| Crystal | Symmetry | Case | Theory | Remark | Result |
|---|---|---|---|---|---|
| (O₂)_i in a-InZnO (In:Zn = 1:3) | - | at a site beside a void where it rests at charge -1 as a superoxide ion, with O bonded to Zn at 2.15 Å, Zn at 2.31 Å, and O bonded to Zn at 2.06 Å, Zn at 2.21 Å, Fermi level at the conduction band minimum, against O2 gas | r2SCAN | a learned potential made the glass; not checked against measurements, and a related check on crystals missed; without dispersion; one site in one model | formation energy (charge -1) 0.30 eV |
| Li/P co-substituted wurtzite GaN with cation-site fractions of 12.5% Li and 12.5% P | - | stress-free, one quasi-random Ga36Li6P6N48 cell | r2SCAN+rVV10 | - | density 5.328 g/cm³; effective polar phonon frequency (perpendicular to c) 509 cm-1; effective polar phonon frequency (along c) 443 cm-1 |
| bare α-Al₂O₃ (0001) substrate | - | C atom (in C2H6N; bonded to 3 H and N; one of 2 alike) of the adsorbed product of the step SiMe3(NMe2) → SiMe3* + NMe2*, coverage 0.73 per nm² | HSE06 ΔSCF on r2SCAN+rVV10 geometries | not checked against measurements; the product may have lower forms | core-level C 1s binding-energy shift (relative to C bonded to 3 H and N in gaseous SiMe3(NMe2)) -1.89 eV |
| an O vacancy near the interface of SiO2 on Si0.75Ge0.25(110) strained to Si | - | 4.7 Å into the amorphous SiO2 from interface 2, at a site bonded to 2 Si | TASK | one site in one model; shallow levels aren't counted | stable charge across the gap of Si0.75Ge0.25 0.00 e |
| amorphous In-Ga-Zn-O (In:Ga:Zn = 2:1:3) | - | O atom (of a hydroxyl; neighbours Zn at 2.03 Å (which has 3 O), Zn at 2.08 Å (5 O), Zn at 2.09 Å (4 O), Zn at 2.20 Å (5 O); H at 1.059 Å; 1.06 Å from the defect) at interstitial H (charge -1; as a hydroxyl; nearest metals Zn at 2.3 Å, Zn at 2.4 Å, Zn at 2.5 Å, In at 2.5 Å and Zn at 2.7 Å) | HSE06 ΔSCF on r2SCAN geometries | a learned potential made the glass; it may ionize in a larger cell; metals trap two of the electrons, and in HSE06 such forms are almost never as stable as charge +1; includes a lasting rearrangement of the glass; without the cell's charged background, about 0.2 eV higher per unit of positive charge | core-level O 1s binding-energy shift (relative to its element's mean in the defect-free film) -0.12 eV |
| two-atom system of uncharged Zr and Ta in free space | - | lowest electronic state found, relative to the separate atoms | scalar-relativistic Hartree-Fock | not checked against measurements; lacks spin-orbit coupling, which matters here | interaction energy (1.8 Å apart) 5.001 eV; interaction energy (2 Å apart) 1.974 eV |
| am-InGaZnO₄ | - | O atom (bonded to 2 In and 1 Ga; to 3 In and 1 Ga without the defect; 3.71 Å from the defect) at interstitial H (charge -1; as a hydroxyl; nearest metals In at 2.5 Å, In at 2.5 Å, In at 2.6 Å, Zn at 2.9 Å and Ga at 3.1 Å) | r2SCAN | such values missed their lab check; a learned potential made the glass; metals trap two of the electrons, and in HSE06 such forms are almost never as stable as charge +1; includes a lasting rearrangement of the glass | quadrupole coupling C_Q of ¹⁷O 4.94 MHz; field-gradient asymmetry η 0.76 |
| hexagonal Sc | P6₃/mmc, hexagonal | slip by 1/3[-1-123] on (11-22) | RPBE on r2SCAN geometries | not checked against measurements | unstable stacking fault energy (also relaxed sideways) 643 mJ/m² |